DFT results

Sc2Au2Sn [P4/mbm] was studied in r2SCAN, where its states at the Fermi level per eV per atom of its element (Sc 3d) equals 0.51, its states at the Fermi level per eV per atom of its element (Au 5d) equals 0.043, its states at the Fermi level per eV per atom of its element (Sn 5s) equals 0.029 and its states at the Fermi level per eV per atom of its element (Sn 5p) equals 0.22.

Within r2SCAN, MgPd4Sn [C2/m] is found to have a states at the Fermi level per eV per atom of its element (Pd 4d) of 0.25, a states at the Fermi level per eV per atom of its element (Sn 5s) of 0.11 and a states at the Fermi level per eV per atom of its element (Sn 5p) of 0.48.

Fe3Ni4Pd [Pmma] was studied in r2SCAN, where its states at the Fermi level per eV per atom of its element (Fe 3d) equals 0.43, its states at the Fermi level per eV per atom of its element (Ni 3d) equals 0.34 and its states at the Fermi level per eV per atom of its element (Pd 4d) equals 0.20.

Zn₃Cu₄Ti₂ [P3̄m1] was studied in r2SCAN, where its states at the Fermi level per eV per atom of its element (Ti 3d) equals 1.11, its states at the Fermi level per eV per atom of its element (Cu 3d) equals 0.10 and its states at the Fermi level per eV per atom of its element (Zn 3d) equals 0.010.